Calculated properties

dipotassium pentaselenide (space group C2/m, No. 12) by MGGAC → mean electron mass 0.65 m_e
C10Br8N2 (space group P21/c), at 2 GPa by optPBE-vdW → mean electron mass 1.92 m_e
C3H6N8 (space group P-1, No. 2), +2% (001) biaxial strain, out-of-plane dimension fixed by rVV10 (remark: doubtful) → mean electron mass 4.23 m_e
SnNaPO5 (space group C2/c, No. 15) by r2SCAN meta-GGA → mean electron mass 0.50 m_e
Na2TlPO4 (space group I-42m) by HSE06 hybrid DFT → mean electron mass 0.66 m_e
ReLaNa2N4 (space group I-4, No. 82) by r2SCAN meta-GGA → mean electron mass 0.89 m_e
Zn3Mg4O7 (space group R-3m, No. 166), 2 GPa by DFT-LDA → mean electron mass 0.31 m_e
InBi3S6 (space group R3m, No. 160) by r2SCAN+D3(BJ) → mean electron mass 0.24 m_e
AgBaPSe4 (space group I-4, No. 82) by mBJ → mean electron mass 3.02 m_e
ordered Mg0.25Zn0.25Hg0.5Se0.25Te0.75 (space group Aem2, No. 39) by DFT (PBEsol) (remark: doubtful: the gap is so narrow that the bands may be inverted) → mean electron mass 0.04 m_e
GaInBa2O5 (space group Cm, No. 8), ε_biax = +1% in the (001) plane by r2SCAN meta-GGA → mean electron mass 0.34 m_e
CuAg4Br5 (space group R3m, No. 160) by DFT-LDA → mean electron mass 0.15 m_e